CrRb$_2$I$_2$Cl$_2$ (space group Cmce) was studied in r2SCAN+U+rVV10, where its electron effective mass equals 3.10 m_e.

Within r2SCAN+U, Rh$_2$CoLi$_2$O$_6$ (space group C2/m) is found to have a Co 3d orbital occupancy per atom of 7.2, an occupied Co 3d band center relative to the valence band maximum of -2.76 eV, a Rh 4d orbital occupancy per atom of 7.1, an occupied Rh 4d band center relative to the valence band maximum of -2.98 eV, an O 2p orbital occupancy per atom of 4.9 and an occupied O 2p band center relative to the valence band maximum of -4.18 eV.

ZnNiCa$_3$ (space group C2/m) was studied in DFT (r2SCAN), where its lightness (L*) equals 82, its colour parameter a* equals 0.00, its b* equals 5 and its CIELAB chroma C* equals 5.

Within DFT (r2SCAN), Pt3As2 (space group Ibam) is found to have an intraband plasma frequency of 3.62 eV, a Fermi velocity v$_F$ (rms) of 5.65 ×10⁵ m/s, a λ × ρ$_0$ of 22.8 ×10⁻¹⁶ Ω m², a min. plasma freq. of 3.29 eV, a largest intraband plasma frequency of 3.83 eV and a product of bulk resistivity and mean free path (ρ$_{0λ}$) along the optimal axis of 19.6 ×10⁻¹⁶ Ω m².

Ca$_3$OTe$_2$ (space group C2/c) was studied in r2SCAN with spin–orbit coupling, where its valence-band spin splitting equals 0.00 meV, its coefficient α of the SOC-induced valence-band spin splitting equals 0.00 eV Å, its SOC-induced conduction-band spin splitting equals 0.00 meV and its spin-splitting parameter α of the conduction band equals 0.00 eV Å.

Within DFT (r2SCAN), NbPdAu (space group I4mm) is found to have an ε″ (interband, 3 eV) of 12 and an ε″ (interband, 5 eV) of 8.9.

Within hybrid DFT (HSE06), Zr$_2$BaLiF$_{11}$ (space group I4/m) is found to have a calculated E$_{gap}$ of 8.30 eV.

Within DFT (r2SCAN), Heusler MnRh$_2$Ge (space group Fm$\bar{3}$m) is found to have an elastic modulus c$_{11}$ of 255 GPa, an elastic modulus c$_{12}$ of 185 GPa and an elastic modulus c$_{44}$ of 99.6 GPa.

Within DFT (r2SCAN), IrRhInO$_6$ (space group P$\bar{3}$1c) is found to have a volume per atom of 11.5 Å^3/atom.

La2RhAg2 (space group C2/m) was studied in DFT (r2SCAN), where its hyperbolic bandwidth equals 0.00 eV and its average interband contribution to Im(ε) in the 800–2500 nm range equals 32.

Within r2SCAN+U, Ni$_5$Ba$_6$O$_{15}$ (space group R32) is found to have a Ba 5p orbital occupancy per atom of 5.9, an occupied Ba 5p band center relative to the valence band maximum of -10.96 eV, a Ni 3d orbital occupancy per atom of 8.0, an occupied Ni 3d band center relative to the valence band maximum of -3.74 eV, an O 2p orbital occupancy per atom of 5.1 and an occupied O 2p band center relative to the valence band maximum of -2.47 eV.

Within DFT (r2SCAN), Zn$_2$MgSb$_2$ (space group P$\bar{3}$m1) is found to have an average interband contribution to Im(ε) in the 800–2500 nm range of 2.8.

Within DFT (r2SCAN), Cu$_4$La$_3$Ge$_4$ (space group Immm) is found to have a La-5d N(E$_F$) per eV per La atom of 0.40, a La-4f N(E$_F$) per eV per La atom of 0.048, a Cu-3d N(E$_F$) per eV per Cu atom of 0.11, a Ge-4s N(E$_F$) per eV per Ge atom of 0.011 and a Ge-4p N(E$_F$) per eV per Ge atom of 0.25.

Gd2MgGe2 (space group P4/mbm) was studied in DFT (r2SCAN), where its enthalpy of formation equals -0.84 eV atom⁻¹.

Au$_4$PdSc$_5$ (space group P4/mmm) was studied in DFT (r2SCAN), where its spectral reflectance R(λ) at 450 nm equals 25 %, its spectral reflectance R(λ) at 550 nm equals 30 %, its spectral reflectance R(λ) at 633 nm equals 52 % and its spectral reflectance R(λ) at 650 nm equals 55 %.

Within DFT (r2SCAN), Ga$_2$MoO$_{10}$Se$_2$ (space group Pnma) is found to have a mean Bader charge on gallium atoms of 2.05 e, a mean Bader charge on molybdenum atoms of 2.73 e, a mean Bader charge on selenium atoms of 2.17 e and a mean Bader charge on oxygen atoms of -1.12 e.

Within r2SCAN+rVV10, Nd$_3$KTe$_8$ (space group P2$_1$/c) (remark: 4f levels left out) is found to have a calculated E$_{gap}$ of 0.60 eV.

Within DFT (r2SCAN), Pt2NbGa (space group P63/mmc) is found to have an electric field gradient V$_{zz}$ at Nb of -11.1 ×10²¹ V/m², a niobium electric field gradient (EFG) asymmetry parameter of 0.00, a magnitude of the Nb quadrupole coupling constant of 85.8 MHz, a highest NQR transition frequency for Nb of 14.3 MHz, an electric field gradient V$_{zz}$ at Ga of 11.8 ×10²¹ V/m² and a gallium electric field gradient (EFG) asymmetry parameter of 0.00.

Within r2SCAN+rVV10, La$_2$GeS (space group I4$_1$/amd) is found to have an elastic modulus c$_{11}$ of 160 GPa, an elastic modulus c$_{12}$ of 25.4 GPa, an elastic modulus c$_{13}$ of 22.4 GPa, an elastic modulus c$_{33}$ of 162 GPa, an elastic modulus c$_{44}$ of 28.0 GPa and an elastic modulus c$_{66}$ of 31.8 GPa.

Within DFT (r2SCAN), PtPd$_8$Ba$_3$ (space group R$\bar{3}$m) is found to have an average interband contribution to Im(ε) in the 800–2500 nm range of 27.

Pt$_5$PdSc$_4$ (space group C2/m) was studied in DFT (r2SCAN), where its ε″ (interband, 3 eV) equals 14 and its ε″ (interband, 5 eV) equals 9.9.

Within r2SCAN+rVV10 shifted to the HSE06 gap, Rb3Tl3SrBr8 (space group R-3m) is found to have a long-wavelength refractive index of 1.79, an electronic contribution to the dielectric constant of 3.21, a 589 nm refractive index of 1.84, a static electronic birefringence of 0.017, a double refraction for 589 nm light of 0.020 and an Abbe value of 24.

NpPdCsSe$_3$ (space group Cmcm) was studied in r2SCAN+rVV10, where its volume per atom equals 28.6 Å^3/atom.

Within DFT (r2SCAN), La2Ag3Au2 (space group C2/m) is found to have an ε″ (interband, 0.5 eV) of 68, an ε″ (interband, 0.75 eV) of 41, an ε″ (interband, 1 eV) of 30, an ε″ (interband, 1.25 eV) of 21, an ε″ (interband, 1.5 eV) of 20 and an ε″ (interband, 2 eV) of 13.